Calculated properties

formula  space group  system  method  ionization energy [eV]
BiF3  Pnma  (100) surface, 16.3 Å film  AM05  7.10